Formula & Space group & System & Theory & Remark & Result \\
\hline
SrHf4(AsO4)6(01-12) surface & R-3 & outermost layer As, subsurface O & DFT (r2SCAN) & - & filled surface-state position with respect to the VB maximum 1.03 eV; depth of empty surface states below the conduction band minimum 0.22 eV; isotropic part of the surface stress tensor (positive for tension) 1.2 N/m \\
ZnBeO2(101) surface & I-42d & outermost layer half a plane of O, subsurface Zn & DFT (r2SCAN) & - & filled surface-state position with respect to the VB maximum 0.30 eV; depth of empty surface states below the conduction band minimum 0.16 eV; isotropic part of the surface stress tensor (positive for tension) 0.9 N/m \\
Zn4P6N12Se(100) surface & I-43m & outermost layer half a plane of P, subsurface 2 Zn & DFT (r2SCAN) & - & filled surface-state position with respect to the VB maximum 1.16 eV; depth of empty surface states below the conduction band minimum 2.34 eV; isotropic part of the surface stress tensor (positive for tension) 2.9 N/m \\
alpha-CsB5O8(100) surface & - & outermost layer O, subsurface O and BO & DFT (r2SCAN) & - & filled surface-state position with respect to the VB maximum 0.41 eV; isotropic part of the surface stress tensor (positive for tension) 0.1 N/m \\
Ca2YSbO6 & R-3 & (11-20) surface, ending in O over O and O & DFT (r2SCAN) & - & filled surface-state position with respect to the VB maximum 0.46 eV; depth of empty surface states below the conduction band minimum 1.24 eV; isotropic part of the surface stress tensor (positive for tension) 1.5 N/m \\
Na3BS3(10-1) surface & C2/c & outermost layer Na, subsurface S & DFT (r2SCAN) & - & filled surface-state position with respect to the VB maximum 0.19 eV; isotropic part of the surface stress tensor (positive for tension) 0.2 N/m \\
chalcopyrite AgAlS2(102) surface & I-42d & outermost layer S, subsurface Ag2Al2S2 & DFT (r2SCAN) & - & filled surface-state position with respect to the VB maximum 0.62 eV; isotropic part of the surface stress tensor (positive for tension) 0.3 N/m \\
Ba3In2(PO4)4 & P21/c & (100) surface, ending in O (out of PO) over O, P (out of PO) and O & DFT (r2SCAN) & - & filled surface-state position with respect to the VB maximum 1.39 eV; depth of empty surface states below the conduction band minimum 0.35 eV; isotropic part of the surface stress tensor (positive for tension) 0.5 N/m \\
Ba2SmNbO6(110) surface & Fm-3m & outermost layer 2 O, subsurface Ba2SmNbO2 & DFT (r2SCAN) & 4f levels left out & filled surface-state position with respect to the VB maximum 0.53 eV; depth of empty surface states below the conduction band minimum 0.14 eV; isotropic part of the surface stress tensor (positive for tension) 0.2 N/m \\
K2NaAlP2(101) surface & Ibam & outermost layer P, subsurface K2NaAl & r²SCAN+rVV10 & - & filled surface-state position with respect to the VB maximum 0.12 eV; depth of empty surface states below the conduction band minimum 0.45 eV; isotropic part of the surface stress tensor (positive for tension) 0.1 N/m \\
CaAl2As2O7 & R32 & (0001) surface, ending in half a plane of Ca over 3 O & DFT (r2SCAN) & - & filled surface-state position with respect to the VB maximum 0.32 eV; isotropic part of the surface stress tensor (positive for tension) -2.7 N/m \\
W2O2(PO4)(P2O7) & P-1 & (01-1) facet, outermost layer O, subsurface O (out of 3 O), WOP, O, 2 O (out of 3 O) and O & r²SCAN+U & - & filled surface-state position with respect to the VB maximum 0.53 eV; isotropic part of the surface stress tensor (positive for tension) 0.2 N/m \\